{"compound": "ordered Ga₀.₅Al₀.₅Sb", "space_group": "#31", "method": "GGA-PBEsol", "remark": "without LO-TO splitting", "maximum zone-center phonon frequency (no LO-TO splitting) [cm⁻¹]": 312}